{"compound": "vanadium(IV) oxide (1 0 1) surface", "space_group": "I4/m", "system": "film 8.1 angstroms in thickness", "method": "DFT-r2SCAN", "mean nearest-neighbour distance [Å]": 1.773, "slab thickness d between the centres of the outermost atoms [Å]": 7.733, "shortest interatomic distance [Å]": 1.656}
{"compound": "InAlBSb3", "space_group": "Cm", "system": "(010) surface, 6.2 Å film", "method": "DFT-r2SCAN", "mean nearest-neighbour distance [Å]": 2.443, "slab thickness d between the centres of the outermost atoms [Å]": 4.907, "shortest interatomic distance [Å]": 2.246}
{"compound": "Sc3Zr2Co2", "system": "(001)-oriented slab, thickness: approx. 15 Å, indexing: ordered cell, substitution: Lu for outermost Sc", "method": "DFT-PBEsol", "mean nearest-neighbour distance [Å]": 2.531, "thickness between the outermost atoms [Å]": 13.81, "nearest-neighbour distance from a substitution site to the rest of the slab [Å]": 2.541}
{"compound": "NiAu2 (0 0 1) surface", "space_group": "C2/m", "system": "film 13.4 angstroms in thickness", "method": "DFT-PBEsol", "mean nearest-neighbour distance [Å]": 2.554, "slab thickness d between the centres of the outermost atoms [Å]": 11.95, "shortest interatomic distance [Å]": 2.436}
{"compound": "Mg3Hf3Zr (0001) surface", "space_group": "P63/m", "system": "film 12.3 angstroms in thickness", "method": "DFT-r2SCAN", "mean nearest-neighbour distance [Å]": 3.035, "slab thickness d between the centres of the outermost atoms [Å]": 10.22, "shortest interatomic distance [Å]": 2.967}
{"compound": "FePtCu2 (1 0 0) surface", "space_group": "I-4m2", "system": "film 5.5 angstroms in thickness", "method": "DFT-r2SCAN", "mean nearest-neighbour distance [Å]": 2.562, "slab thickness d between the centres of the outermost atoms [Å]": 3.848, "shortest interatomic distance [Å]": 2.530}
{"compound": "Au2SnBi2 (0 1 0) surface", "space_group": "P21/m", "system": "film 6.5 angstroms in thickness", "method": "DFT-r2SCAN", "mean nearest-neighbour distance [Å]": 2.794, "slab thickness d between the centres of the outermost atoms [Å]": 5.259, "shortest interatomic distance [Å]": 2.752}
{"compound": "Rh8Al (1 1 0) surface", "space_group": "I4/mmm", "system": "film 11.3 angstroms in thickness", "method": "DFT-r2SCAN", "mean nearest-neighbour distance [Å]": 2.625, "slab thickness d between the centres of the outermost atoms [Å]": 9.322, "shortest interatomic distance [Å]": 2.598}
{"compound": "MoZn3 (0001) surface", "space_group": "P63/mmc", "system": "film 15.5 angstroms in thickness", "method": "DFT-r2SCAN", "mean nearest-neighbour distance [Å]": 2.654, "slab thickness d between the centres of the outermost atoms [Å]": 13.55, "shortest interatomic distance [Å]": 2.598}
{"compound": "In4AlAs3Sb2 (11-20) surface", "space_group": "R3m", "system": "film 4.4 angstroms in thickness", "method": "DFT-r2SCAN", "mean nearest-neighbour distance [Å]": 2.585, "slab thickness d between the centres of the outermost atoms [Å]": 3.184, "shortest interatomic distance [Å]": 2.396}
{"compound": "Mg4SnSb (1 0 1) surface", "space_group": "P4/mmm", "system": "film 11.8 angstroms in thickness", "method": "DFT-r2SCAN", "mean nearest-neighbour distance [Å]": 2.878, "slab thickness d between the centres of the outermost atoms [Å]": 9.582, "shortest interatomic distance [Å]": 2.799}
{"compound": "PtAg", "system": "(110)-oriented slab, around 8 Å thick, {100} surface in the parent cubic setting, substitutional Cu on the outermost Ag sites", "method": "DFT-PBEsol", "mean nearest-neighbour distance [Å]": 2.586, "thickness between the outermost atoms [Å]": 5.604, "nearest-neighbour distance from a substitution site to the rest of the slab [Å]": 2.532}
{"compound": "Zr2Ru3PdSi3 (1 1 0) surface", "space_group": "Amm2", "system": "film 3.5 angstroms in thickness", "method": "DFT-r2SCAN", "mean nearest-neighbour distance [Å]": 2.391, "slab thickness d between the centres of the outermost atoms [Å]": 2.860, "shortest interatomic distance [Å]": 2.313}
{"compound": "ULa2O6 (11-20) surface", "space_group": "P-3m1", "system": "film 5.9 angstroms in thickness", "method": "DFT-HSE06", "mean nearest-neighbour distance [Å]": 2.142, "slab thickness d between the centres of the outermost atoms [Å]": 5.362, "shortest interatomic distance [Å]": 1.920}
{"compound": "Cd2Hg2ZnTe5 (1 0 0) surface", "space_group": "I-4m2", "system": "film 6.8 angstroms in thickness", "method": "DFT-HSE06", "mean nearest-neighbour distance [Å]": 2.746, "slab thickness d between the centres of the outermost atoms [Å]": 5.026, "shortest interatomic distance [Å]": 2.622}
{"compound": "TaCo2In", "space_group": "Fm-3m", "system": "(110) surface, 8.6 Å film", "method": "DFT-r2SCAN", "mean nearest-neighbour distance [Å]": 2.542, "slab thickness d between the centres of the outermost atoms [Å]": 7.092, "shortest interatomic distance [Å]": 2.499}
{"compound": "Pb2CdSeTe2 (1 1 0) surface", "space_group": "C2/m", "system": "film 4.2 angstroms in thickness", "method": "DFT-HSE06", "mean nearest-neighbour distance [Å]": 2.744, "slab thickness d between the centres of the outermost atoms [Å]": 2.483, "shortest interatomic distance [Å]": 2.664}
{"compound": "BaCaAsF", "system": "(101)-oriented slab, thickness: approx. 8 Å, indexing: ordered cell, substitution: Zn for outermost Ca", "method": "DFT-PBEsol", "mean nearest-neighbour distance [Å]": 2.596, "thickness between the outermost atoms [Å]": 7.369, "nearest-neighbour distance from a substitution site to the rest of the slab [Å]": 2.534}
{"compound": "BaMgIn3 (1 0 0) surface", "space_group": "I-4m2", "system": "film 9.5 angstroms in thickness", "method": "DFT-r2SCAN", "mean nearest-neighbour distance [Å]": 3.076, "slab thickness d between the centres of the outermost atoms [Å]": 7.872, "shortest interatomic distance [Å]": 2.884}
{"compound": "AuCu5 (1 0 0) surface", "space_group": "Cmmm", "system": "film 9.2 angstroms in thickness", "method": "DFT-r2SCAN", "mean nearest-neighbour distance [Å]": 2.512, "slab thickness d between the centres of the outermost atoms [Å]": 7.529, "shortest interatomic distance [Å]": 2.460}
{"compound": "YbAu3 (0 0 1) surface", "space_group": "Pmmn", "system": "film 5.2 angstroms in thickness", "method": "DFT-PBEsol", "mean nearest-neighbour distance [Å]": 2.892, "slab thickness d between the centres of the outermost atoms [Å]": 3.400, "shortest interatomic distance [Å]": 2.889}
{"compound": "In6P2As3Sb", "space_group": "P2/m", "system": "(110) surface, 10.3 Å film", "method": "DFT-PBEsol", "mean nearest-neighbour distance [Å]": 2.658, "slab thickness d between the centres of the outermost atoms [Å]": 9.444, "shortest interatomic distance [Å]": 2.478}
{"compound": "Mn2Fe5Co", "space_group": "R3m", "system": "(11-20) surface, 4.8 Å film", "method": "DFT-PBEsol", "remark": "doubtful", "mean nearest-neighbour distance [Å]": 2.344, "slab thickness d between the centres of the outermost atoms [Å]": 3.996, "shortest interatomic distance [Å]": 2.305}
{"compound": "Mo3Ru2Ni (11-20) surface", "space_group": "P-6m2", "system": "film 4.1 angstroms in thickness", "method": "DFT-r2SCAN", "mean nearest-neighbour distance [Å]": 2.481, "slab thickness d between the centres of the outermost atoms [Å]": 2.535, "shortest interatomic distance [Å]": 2.273}